encounter complex in the gas-phase protolytic reaction of SiH₂Cl₂ with HN(CH₃)₂ yielding SiHCl₂N(CH₃)₂ and H₂, singlet
functional: r²SCAN-D4//ωB97X-D3(BJ)
remark: not checked against measurements
ΔH(298 K) relative to separated reactants: -36.7 kJ/mol

wurtzite Al₀.₆₇Sc₀.₃₃N with 8.33% of the anions replaced by P, stress-free, one quasi-random Al32Sc16P4N44 cell, single domain
functional: DFT (PBEsol)
remark: not checked against measurements
elastic tensor component C11: 274 GPa
elastic tensor component C12: 142 GPa
elastic tensor component C13: 112 GPa
elastic tensor component C33: 218 GPa
elastic tensor component C44: 82 GPa